Simulation summary

LAK ΔSCF on r²SCAN geometries run on amorphous InGaZnO4 of low density (5.24 g/cm³), Zn atom (neighbours O at 1.87, 1.89, 2.09 and 2.12 Å; nearest metal In at 2.93 Å; 2.89 Å from the defect) at interstitial H (charge +1; as a hydroxyl; nearest metals In at 2.8 Å, Zn at 2.9 Å, In at 3.0 Å, Zn at 3.0 Å and In at 3.1 Å) (remark: not checked against measurements; a learned potential made the glass; includes a lasting rearrangement of the glass; without the cell's charged background, about 0.2 eV higher per unit of positive charge) finished: Zn 2p core-level shift (CLS) from the mean Zn binding energy in the pristine film = 0.13 eV